Calculated properties

Q: What does HSE03 give for P_Te in wurtzite MgTe (substituted fraction x = 1/18)?
A: The theoretical widest gap near the Fermi level is 2.855 eV, the theoretical gap between filled and empty levels is 0.000 eV and the largest spin moment on one atom is 0.146 μB.
In the lab, undoped MgTe (β, wurtzite, P63mc) shows a band gap of 3.49 eV (direct).

Task: estimate the HSEsol result for the (11-20) surface of Al2AsSb (space group P3m1) (6.3 Å film).
Answer: theoretical smallest direct gap 1.531 eV